Computed values

## MgZr2Mn (P4/mmm)
r²SCAN results
width of the energy range where the principal components of Re ε differ in sign: 0.00 eV
mean ε2 over 800–2500 nm (interband only, no Drude term): 29

## hexagonal Cu6AgGa (P-6m2, #187)
r²SCAN results
width of the energy range where the principal components of Re ε differ in sign: 0.00 eV
mean ε2 over 800–2500 nm (interband only, no Drude term): 35

## ScHfZrCu (P4mm)
r²SCAN results
width of the energy range where the principal components of Re ε differ in sign: 0.00 eV
mean ε2 over 800–2500 nm (interband only, no Drude term): 44

## SrIrGa2 (Pmmn)
r²SCAN results
width of the energy range where the principal components of Re ε differ in sign: 0.00 eV
mean ε2 over 800–2500 nm (interband only, no Drude term): 33

## orthorhombic Y2NiZnSi2 (Pmm2, #25)
r²SCAN results
width of the energy range where the principal components of Re ε differ in sign: 0.00 eV
mean ε2 over 800–2500 nm (interband only, no Drude term): 29

## tetragonal FeCo6 (I4/mmm, #139)
r²SCAN results
width of the energy range where the principal components of Re ε differ in sign: 0.00 eV
mean ε2 over 800–2500 nm (interband only, no Drude term): 17

## hexagonal Y3Mg3RhZn2 (P-62m, #189)
r²SCAN results
width of the energy range where the principal components of Re ε differ in sign: 0.00 eV
mean ε2 over 800–2500 nm (interband only, no Drude term): 34

## HfTiNb (C2/m)
r²SCAN results
width of the energy range where the principal components of Re ε differ in sign: 0.00 eV
mean ε2 over 800–2500 nm (interband only, no Drude term): 55